LDA run on NaSnF2Cl (P21/m), (010) surface, 9.9 Å film (remark: doubtful: it includes the strain energy of another functional's geometry) finished: surface formation energy = 0.48 J/m²
r2SCAN run on AuCa5Pd4 (No. 123), neutral Ca-on-Pd antisite defect (CaPd) (next to 8 Ca and 6 Pd), 40-atom simulation cell finished: average nearest-neighbor outward relaxation at the defect site = 0.096 Å, maximum host-atom displacement Δr_max = 0.291 Å
PBEsol run on ordered Ga0.75Al0.25P0.5As0.5 (No. 38), Sb substituting for As (SbAs), 1-in-8 replacement finished: substitution energy = 0.79 eV
HSE06 run on SnAt2 (P63mc) finished: computed minimum direct band gap = 1.546 eV, directionally averaged hole effective mass (harmonic mean) = 0.467 m0
mBJ run on F6InRh (No. 148), Co substituting for Rh (CoRh), 1-in-4 replacement finished: net spin magnetization integrated over the cell = 2 Bohr magnetons, largest atomic spin magnetic moment = 2.304 Bohr magnetons
HSE06 run on Ba3W2O9 (R-3c), Ga substituting for W, 1 in 4 finished: computed width of the largest electronic gap close to EF = 2.403 eV, computed energy of the lowest unoccupied state relative to the highest occupied state = 2.391 eV, net spin magnetization integrated over the cell = 3 Bohr magnetons, largest atomic spin magnetic moment = 0.665 Bohr magnetons
HSE06 run on Cd4S3Te3Zn2 (No. 156), Hg substituting for Cd (HgCd) (site 2 of 4), 1-in-12 replacement (remark: doubtful: it includes the strain energy of another functional's geometry) finished: substitution energy = 0.94 eV
PBEsol run on SSe2Y2 (No. 71), neutral Se-on-S antisite defect (SeS), 35-atom supercell, elemental reference states finished: formation energy = 0.38 eV
HSEsol+SOC run on Au2Cu (No. 139), (001) slab, 17.2 Å slab (remark: doubtful: it includes the strain energy of another functional's geometry) finished: surface formation energy = 1.03 J/m²
r²SCAN+rVV10 run on NbWMo2Se8 (Imm2), neutral Se vacancy (site 3 of 4), 24-atom cell finished: near-Fermi-level density of states (DOS, window half-width ≈ 0.4 eV) = 0.338 states/eV per atom
HSE06 run on Au12Ge (No. 204), (001) slab, 11.5 Å slab (remark: doubtful: it includes the strain energy of another functional's geometry) finished: surface formation energy = 0.86 J/m²
PBEsol run on Ga2AlP3 (I-4m2) finished: unit-cell edge length a = 3.854 Å, length of lattice vector c = 16.34 Å, volumetric mass density = 3.547 g/cc, mean distance to the closest neighbouring atom = 2.359 Å, average distance from P to its 4 nearest neighbors = 2.360 Å